PBE run on SnIn6Au2 (space group P-3m1), P3m1 order with 17% unlike pairs (remark: doubtful: it includes the strain energy of another functional's geometry) finished: formation enthalpy = -0.11 eV atom⁻¹